{"formula": "the reaction Ru(C2H5)Cp(CO)2* → Ru(CH3CH)Cp(CO)2* + H* on Ru(10-15)", "xc": "harmonic transition-state theory on RPBE//rev-vdW-DF2", "base-10 logarithm of the forward reaction rate constant in s⁻¹ at 200 °C": 11.1, "base-10 logarithm of the forward reaction rate constant in s⁻¹ at 300 °C": 11.5, "base-10 logarithm of the forward reaction rate constant in s⁻¹ at 400 °C": 11.8, "log10 of the reverse rate coefficient in s⁻¹ per surface site at 300 °C, for unit coverages of the reacting species": 5.2, "log₁₀ of the surface reaction probability per collision from the gas phase at 300 °C": -1.5}
{"formula": "reaction MoCp2* + O* → Mo(Cp)* + cyclo[CH(O)CHCHCHCH]* on Mo(111)", "xc": "harmonic transition-state theory on rev-vdW-DF2", "remark": "this method missed its lab check on barriers; only an estimate, as no saddle converged", "log10 of the forward rate constant in s⁻¹ at 200 °C, per site at unit coverages": -10.0, "log10 of the forward rate constant in s⁻¹ at 300 °C, per site at unit coverages": -6.0, "log10 of the forward rate constant in s⁻¹ at 400 °C, per site at unit coverages": -3.2, "log10 of the reverse rate coefficient in s⁻¹ per surface site at 300 °C, for unit coverages of the reacting species": 1.5}